Computed values

Calculations on O-covered Rh(111) prepared by dosing 300 L of O₂ at 600 K with kinetic Monte Carlo on BEEF-vdW (VASP) yield an oxygen coverage of 0.46 ML.